As measured, unstrained Fe3C (cementite, Pnma) has a saturation moment per atom of 1.2 μB (291 K, average per Fe atom at 18 C). We ran PBEsol on Fe3C (Pnma) (-0.8% biaxial strain in the (001) plane) and found that its magnetic moment per atom is 1.23 μB per atom.
In the lab, unstrained FeCo (phase not stated) shows a saturation moment per atom of 2.4 μB (293 K). When FeCo (Cmmm) (-3% biaxial strain in the (001) plane) is calculated with r2SCAN, the magnetic moment per atom is 2.32 μB per atom.
When α-IrNa2O3 (-4.5% biaxial strain in the (001) plane) is calculated with LDA, the magnetic moment per atom is 0.10 μB per atom.
When GdN (Fm-3m) is measured, the saturation moment per atom is 3.5 μB. We ran HSE06 on GdN (Fm-3m) and found that its magnetic moment per atom is 3.50 μB per atom.
When Ru3Co5Si2Ge2 (Pmm2) is calculated with PBE, the magnetic moment per atom is 0.10 μB per atom.
When TiSi2 (Fm-3m) is calculated with PBE, the magnetic moment per atom is 0.00 μB per atom.
When Zn5CoO6 (P3m1) (+2% biaxial strain in the (0001) plane, other dimensions held) is calculated with PBEsol, the magnetic moment per atom is 0.25 μB per atom.
When Co (P63/mmc) is measured, the saturation moment per atom is 1.73 μB (bulk value). We ran PBE on hcp Co (P63/mmc) and found that its magnetic moment per atom is 1.63 μB per atom.
Experiment gives Fe2O3 (R-3c) a saturation moment per atom of 0.002 μB (α (hematite), in a saturating field, along perpendicular to [111], weak ferromagnetic moment of canted antiferromagnet). We ran PBEsol on corundum-type Fe2O3 and found that its magnetic moment per atom is 0.00 μB per atom.
When ReCo3Sr4O12 (P4/mmm) is calculated with r2SCAN, the magnetic moment per atom is 0.11 μB per atom.
We ran PBE on AlCoIrTi (Pmmm) and found that its magnetic moment per atom is 0.22 μB per atom.
When CoPtFeMn (Pmmm) (+0.5% biaxial strain in the (100) plane) is calculated with PBEsol, the magnetic moment per atom is 0.00 μB per atom.
We ran WC on MnRuLa2O6 (Fm-3m) and found that its magnetic moment per atom is 0.40 μB per atom.
We ran PBE on NiCoF4 (Cmmm) (+3.6% biaxial strain in the (001) plane, other dimensions held) and found that its magnetic moment per atom is 0.17 μB per atom.
We ran PBE on AlFeLa2O6 (P4/mmm) (at 6 GPa) (remark: doubtful) and found that its magnetic moment per atom is 0.25 μB per atom.
When Ni3MnB2C2 (P-6m2) is calculated with LDA, the magnetic moment per atom is 0.04 μB per atom.
When NiPd5Co10 (Pm) (+2% uniaxial strain along [001], other dimensions held) is calculated with PBEsol, the magnetic moment per atom is 1.28 μB per atom.
When CoMnSeTe (P3m1) (+0.5% uniaxial strain along [0001]) is calculated with PBEsol, the magnetic moment per atom is 0.77 μB per atom.
When Pt2Fe5Ru (Cmmm) (+1.5% shear strain between [100] and [010]) is calculated with PBE, the magnetic moment per atom is 1.67 μB per atom.
When NiMnP2S6 (C2) is calculated with HSE03, the magnetic moment per atom is 0.30 μB per atom.
When NbV2Pd5Ni4 (Pmmn) is calculated with PBE, the magnetic moment per atom is 0.04 μB per atom.
We ran r2SCAN+rVV10 on a sheet of MnOBr and found that its magnetic moment per atom is 1.33 μB per atom.
We ran WC on MoV2TaO6 (R3) and found that its magnetic moment per atom is 0.31 μB per atom.
When NdNaO2 (I41/amd) is calculated with r2SCAN, the magnetic moment per atom is 0.75 μB per atom.